Simulation summary

3C-gallium phosphide, P antisite on the Ga site, lowest-energy configuration for each charge state
functional: DFT-HSE06
remark: not checked against measurements
(+2/+1) charge transition level above the VBM at -1.5% hydrostatic volume change: 1.114 eV
(+2/+1) charge transition level above the VBM at +1.5% hydrostatic volume change: 1.079 eV
defect level (+2/+1) above E_v with -2% biaxial strain in the (001) plane, in the energetically preferred orientation: 1.020 eV
defect level (+2/+1) above E_v with +2% biaxial strain in the (001) plane, in the energetically preferred orientation: 0.915 eV
defect level E(+2/+1) − E_v in the most stable orientation, uniaxially stressed along [110] to -1% strain: 1.011 eV
defect level E(+2/+1) − E_v in the most stable orientation, uniaxially stressed along [110] to +1% strain: 1.019 eV